First-principles data

orthorhombic TmPrFe$_{2}$Si$_{4}$ (space group Immm) was studied in PBE, where its ΔE$_{f}$ equals -0.58 eV per atom.
Within HSE06, monoclinic ordered Mg$_{0.5}$Cd$_{0.25}$Hg$_{0.25}$Te (space group Cm) is found to have a calculated direct gap E$_{g}$,dir of 1.806 eV.
Within PBE, rhombohedral ordered Ga$_{0.6}$Al$_{0.4}$P (space group R3m) is found to have a calculated direct gap E$_{g}$,dir of 1.764 eV.
Within PET-MAD-S 1.6 (machine-learned potential), PbHgZn6S8 (space group P3m1) is found to have a ΔE$_{f}$ of -0.82 eV per atom.